HfZrO4 (space group Pc), vacancy of O, on the O site with 2 Hf + 2 Zr neighbours at a mean 2.19 Å, net spin 0 μB at charge 0 and 1 μB at charge -1, in a metastable form at charge 0
functional: DD-r²SCAN
remark: such values missed their lab check
reorganization energy in charge state 0, from the optimized geometry of charge state -1: 0.89 eV
Huang-Rhys parameter for charge state 0, from the relaxed geometry of charge state -1: 23
ħω_eff, charge state q = 0, along the 0/-1 configuration coordinate: 32 meV
reorganization energy in charge state -1, from the optimized geometry of charge state 0: 0.77 eV
Huang-Rhys parameter for charge state -1, from the relaxed geometry of charge state 0: 19
ħω_eff, charge state q = -1, along the 0/-1 configuration coordinate: 30 meV

a free-standing (110) film of 8 cation layers cut from monoclinic (P21/c) HfO2, with 1 × (3 O replaced by 2 N) on each face per 38 Å² cell
functional: r²SCAN+rVV10
remark: not checked against measurements
percentage change from bulk in the separation of cation layers 1 and 2 (labelled from the surface inwards, mean of upper and lower faces): -10.2 %
percentage change from bulk in the separation of cation layers 2 and 3 (labelled from the surface inwards, mean of upper and lower faces): 1.4 %
percentage change from bulk in the separation of cation layers 3 and 4 (labelled from the surface inwards, mean of upper and lower faces): -1.4 %
percentage change from bulk in the separation of cation layers 4 and 5 (labelled from the surface inwards, mean of upper and lower faces): 1.4 %

InGaZnO4 (space group P2/m), N on O's site, with its cations ordered, on the O site with 3 In + 1 Zn neighbours at a mean 2.12 Å, net spin 0 μB at charge +5 and 1 μB at charge +4
functional: r²SCAN
remark: it has rearranged away from the named sites; a lower electronic state was found; an unsure charge correction; one charge would lose its carrier to a band; such energies were too low in their lab check
vertical emission energy for radiative electron capture at charge state +5: 1.14 eV
E_abs for hole photoemission to the valence band from q = +5 (vertical): 0.65 eV

Ag impurity at the Σ7 (213̄0)[0001] symmetric tilt grain boundary in hexagonal close-packed Ru, one segregated atom for every 0.61 nm² of boundary
functional: PBEsol
remark: only its sign in r2SCAN was checked against measurements; the host has moments that may be an artifact
Rice-Wang change in work of separation per solute atom, solute left in its as-cleaved position (negative if embrittling): -0.48 eV

MoO₂I₂ + SiH₂Cl₂ → MoH(O)₂I + SiHCl₂I (gas-phase ligand exchange)
functional: transition-state theory with Eckart tunneling on PW6B95-D3(BJ)//ωB97X-D3(BJ)
remark: not checked against measurements
log10 of the bimolecular rate constant in cm³/(molecule·s) at 100 °C (high-pressure limit): -29.7
log10 of the bimolecular rate constant in cm³/(molecule·s) at 200 °C (high-pressure limit): -26.7
log10 of the bimolecular rate constant in cm³/(molecule·s) at 300 °C (high-pressure limit): -24.7
log10 of the bimolecular rate constant in cm³/(molecule·s) at 400 °C (high-pressure limit): -23.3

amorphous multicomponent oxide with In, Ga and Zn cations in a mole ratio of 2:2:1, O atom (bonded to 2 In and 2 Ga; to 2 In and 1 Ga without the defect; 3.28 Å from the defect) at interstitial H (charge +1; as a hydroxyl; nearest metals Ga at 2.3 Å, Ga at 2.4 Å, Ga at 2.6 Å, Zn at 2.7 Å and In at 2.7 Å)
functional: HSE06 on r²SCAN geometries
remark: such values missed their lab check; a learned potential made the glass
¹⁷O QCC (C_Q): -3.27 MHz

t-ZrO₂ (space group P42/nmc) with 6.25% Sn on cation sites and 1.56% uncompensated V_O per O site, σ = 0, single SQS configuration, Zr₃₀Sn₂O₆₃
functional: HSE06
remark: not checked against measurements; the tetragonal cell is distorted, and is tetragonal only on average
shortest pseudocubic lattice parameter: 5.084 Å
length of the middle pseudocubic axis: 5.089 Å
longest pseudocubic lattice constant: 5.229 Å

wurtzite AlN (space group P6₃mc, No. 186), vacancy-Si pair (V_N–Si_Al), ground-state structure at each charge state q
functional: DD-r²SCAN
remark: not checked against measurements
lowest principal value of the force dipole tensor at defect charge q = +1, Fermi level at the top of the valence band (positive when it dilates the crystal): -10.5 eV
middle eigenvalue of the elastic dipole tensor, charge state +1, E_F at the valence band maximum (positive for lattice expansion): -4.4 eV
largest principal value of the elastic dipole tensor in charge state +1 with the Fermi level at the VBM (positive for lattice expansion): 4.0 eV